First-principles data

A substitutional Tc atom in Si-I (charge +1, spin 1, about Td symmetry, nucleus: Tc with 4 Si at 2.41 to 2.42 Å, part of the defect and with the most spin) was studied in DD-PBE0 on HSE06 geometries (remark: not checked against measurements; not fully relaxed), where its quadrupole coupling eQVzz/h of ⁹⁹Tc equals 0.00 MHz.
A Tc dopant on a Si site in α-quartz O2Si in P3_221 (charge +2, spin 1/2, about C2 symmetry, nucleus: Tc with 4 O at 1.74 to 1.75 Å, part of the defect and with the most spin) was studied in r2SCAN on HSE06 geometries (remark: not checked against measurements; the sign means little, as η is near 1), where its quadrupole coupling eQVzz/h of ⁹⁹Tc equals 13.5 MHz.